Calculated properties

crystal, case, functional, remark, segregation energy relative to the most stable site in bulk Ir (negative = favourable) [eV]
migration of Ru along a Σ3 [1-10](111) symmetric tilt grain boundary in fcc-Ir, -, DFT-PBEsol, the same calculation in r2SCAN missed its lab check; not relaxed in its magnetic state, -0.04
H diffusion along the coincidence-site-lattice interface between Ir(111) and O-terminated α-quartz SiO2(0001), "commensurate 13:4 interface supercell, rotated 13.9°, SiO2 strained -0.4%/-0.4%", RPBE, the same calculation in r2SCAN missed its lab check; an idealized interface, -2.08
interfacial diffusion of Cl along the N-terminated Ir(111)–TiN(111) coincidence boundary, "commensurate 16:13 interface supercell, rotated 13.9°, TiN strained 0.8%/0.8%", DFT-r2SCAN, this method missed its lab check; an idealized interface, -3.77
diffusion of F in the plane of the coincidence interface of Ir(111) with Si-terminated 3C-SiC(111), "commensurate 4:3 interface supercell, rotated 30°, SiC strained 1.9%/1.9%", DFT-PBEsol, the same calculation in r2SCAN missed its lab check; an idealized interface, -2.38